First-principles data

ordered In0.75Ga0.25S, isolated sheet
functional: HSE06@PBE
remark: doubtful
CBM depth below vacuum: 4.14 eV

CsPbBr2Cl (space group P4/mmm)
functional: r²SCAN+D3(BJ)
remark: doubtful: it includes the strain energy of another functional's geometry
heat of formation: -1.69 eV atom⁻¹